## amorphous HfO2 surface with OH at an areal density of 6.7 nm⁻², surface O atom (bonded to 3 Hf, and to Al of the adsorbate; 2.9 Å below the adsorbate-free surface's top heavy atom) beside intact adsorbed AlMe2(OiPr), adsorbed at a surface density of 0.84 × 10¹⁴ per cm²
r²SCAN+rVV10 results
remark: one small patch, and a learned potential made the glass
length of the shortest oxygen–hafnium bond: 2.17 angstrom
longest O–Hf bond length: 2.23 angstrom
surface–adsorbate O–Al bond length: 1.86 angstrom